{"formula": "Fe2PtO6", "sg": "Pnnm", "xc": "r2SCAN+U", "resistivity × MFP, worst axis [×10⁻¹⁶ Ω m²]": 273}
{"formula": "Sc-Hf-Zr compound ScHf₄Zr₄", "sg": "I4/mmm", "xc": "r2SCAN meta-GGA", "resistivity × MFP, worst axis [×10⁻¹⁶ Ω m²]": 11.9}
{"formula": "Ti3Nb4Mo2", "sg": "C2/m", "xc": "r2SCAN meta-GGA", "resistivity × MFP, worst axis [×10⁻¹⁶ Ω m²]": 17.2}
{"formula": "La-Mg-In compound LaMg₃In₂", "sg": "Immm", "xc": "r2SCAN meta-GGA", "resistivity × MFP, worst axis [×10⁻¹⁶ Ω m²]": 54.7}
{"formula": "Y3ZnGa3", "sg": "C2/m", "xc": "r2SCAN meta-GGA", "resistivity × MFP, worst axis [×10⁻¹⁶ Ω m²]": 39.4, "spin polarization P of the electric current [%]": 22}
{"formula": "La5Ni5Zn2", "sg": "C2/m", "xc": "r2SCAN meta-GGA", "resistivity × MFP, worst axis [×10⁻¹⁶ Ω m²]": 38.5}
{"formula": "lanthanum manganese ruthenium silicide (La₄Mn₃RuSi₄)", "sg": "P4̄m2", "xc": "r2SCAN meta-GGA", "resistivity × MFP, worst axis [×10⁻¹⁶ Ω m²]": 48.6, "spin polarization P of the electric current [%]": 20}
{"formula": "Y-Au compound Y₅Au₂", "sg": "C2/c", "xc": "r2SCAN meta-GGA", "resistivity × MFP, worst axis [×10⁻¹⁶ Ω m²]": 72.6}
{"formula": "gallium titanium nitride (Ga₂Ti₅N₃)", "sg": "R3̄m", "xc": "r2SCAN meta-GGA", "resistivity × MFP, worst axis [×10⁻¹⁶ Ω m²]": 23.3}
{"formula": "rubidium rhenium chloride (RbReCl₆)", "sg": "R3̄", "xc": "r2SCAN+rVV10", "resistivity × MFP, worst axis [×10⁻¹⁶ Ω m²]": 158, "spin polarization P of the electric current [%]": 100}
{"formula": "Nb-V-Pd compound NbVPd₄", "sg": "Pmmm", "xc": "r2SCAN meta-GGA", "resistivity × MFP, worst axis [×10⁻¹⁶ Ω m²]": 22.8}
{"formula": "copper silver germanide (CuAg₁₄Ge)", "sg": "Amm2", "xc": "r2SCAN meta-GGA", "resistivity × MFP, worst axis [×10⁻¹⁶ Ω m²]": 13.8}
{"formula": "Hf-Mn-Pt compound HfMnPt₆", "sg": "P4/mmm", "xc": "r2SCAN meta-GGA", "resistivity × MFP, worst axis [×10⁻¹⁶ Ω m²]": 13.6, "spin polarization P of the electric current [%]": 7}
{"formula": "Zr-Mn-Ga compound Zr₂MnGa", "sg": "P4/mmm", "xc": "r2SCAN meta-GGA", "resistivity × MFP, worst axis [×10⁻¹⁶ Ω m²]": 58.6}
{"formula": "Mg-Hf-Zr compound MgHf₂Zr", "sg": "P4/mmm", "xc": "r2SCAN meta-GGA", "resistivity × MFP, worst axis [×10⁻¹⁶ Ω m²]": 21.6}
{"formula": "Mn-Pd-Ag compound MnPd₄Ag₃", "sg": "I4/mmm", "xc": "r2SCAN meta-GGA", "resistivity × MFP, worst axis [×10⁻¹⁶ Ω m²]": 14.9, "spin polarization P of the electric current [%]": 40}
{"formula": "Ba-Sr-Pt compound Ba₅SrPt₄", "sg": "C2/m", "xc": "r2SCAN meta-GGA", "resistivity × MFP, worst axis [×10⁻¹⁶ Ω m²]": 56.3, "spin polarization P of the electric current [%]": 2}
{"formula": "OsB2", "sg": "P63/mmc", "xc": "r2SCAN meta-GGA", "resistivity × MFP, worst axis [×10⁻¹⁶ Ω m²]": 19.8}
{"formula": "Sc6BiAs2Te3", "sg": "C2/m", "xc": "r2SCAN meta-GGA", "resistivity × MFP, worst axis [×10⁻¹⁶ Ω m²]": 54.9}
{"formula": "Hf-Zr-Pd compound HfZr₃Pd₁₂", "sg": "P4/mmm", "xc": "r2SCAN meta-GGA", "resistivity × MFP, worst axis [×10⁻¹⁶ Ω m²]": 48.8}
{"formula": "La-Zn-In compound La₃ZnIn₃", "sg": "C2/m", "xc": "r2SCAN meta-GGA", "resistivity × MFP, worst axis [×10⁻¹⁶ Ω m²]": 58.0, "spin polarization P of the electric current [%]": 2}
{"formula": "Ca-Au-Sn compound Ca₃Au₂Sn₂", "sg": "C2/m", "xc": "r2SCAN meta-GGA", "resistivity × MFP, worst axis [×10⁻¹⁶ Ω m²]": 68.6}
{"formula": "Ba-Ag-Ga compound Ba₅Ag₂Ga", "sg": "I4/mcm", "xc": "r2SCAN meta-GGA", "resistivity × MFP, worst axis [×10⁻¹⁶ Ω m²]": 60.5, "spin polarization P of the electric current [%]": -10}
{"formula": "La3Pd2Sn3", "sg": "Cmcm", "xc": "r2SCAN meta-GGA", "resistivity × MFP, worst axis [×10⁻¹⁶ Ω m²]": 68.3}